Task: estimate the r²SCAN result for volume diffusion of nitrogen in copper (remark: this method missed its lab check).
Answer: activation enthalpy of diffusion, including any defect formation enthalpy 1.08 eV

Q: What does r²SCAN give for Mn diffusion along the Σ5 (210)[001] symmetric tilt grain boundary in fcc Rh (remark: this method missed its lab check)?
A: The total activation energy for diffusion along [001] is 1.83 eV, the total activation energy for diffusion along [1-20] is 2.17 eV, the activation energy difference relative to bulk diffusion, along the easiest direction is -1.79 eV and the Q_gb − Q_v + E_seg (minimum over directions, E_seg < 0 for segregation) is -1.87 eV.

Task: estimate the GGA-PBEsol result for P diffusion along the Σ3(112)[1-10] symmetric tilt GB in fcc Ir (remark: the same calculation in r2SCAN missed its lab check).
Answer: total activation energy for diffusion along [1-10] 1.22 eV, total activation energy for diffusion along [11-1] 2.89 eV, activation energy difference relative to bulk diffusion, along the easiest direction -1.37 eV and Q_gb − Q_v + E_seg (minimum over directions, E_seg < 0 for segregation) -2.60 eV

Q: What does RPBE give for Zn diffusion along the (11-22)[1-100] symmetric tilt grain boundary in hcp Ru (remark: the same calculation in r2SCAN missed its lab check)?
A: The total activation energy for diffusion along [1-100] is 3.72 eV, the total activation energy for diffusion along [11-2-3] is 3.29 eV, the activation energy difference relative to bulk diffusion, along the easiest direction is -1.11 eV and the Q_gb − Q_v + E_seg (minimum over directions, E_seg < 0 for segregation) is -1.46 eV.

Q: What does r²SCAN give for O diffusion along the Σ11 (332)[1-10] symmetric tilt grain boundary in bcc Mo (remark: this method missed its lab check)?
A: The total activation energy for diffusion along [1-10] is 1.91 eV and the total activation energy for diffusion along [11-3] is 1.29 eV.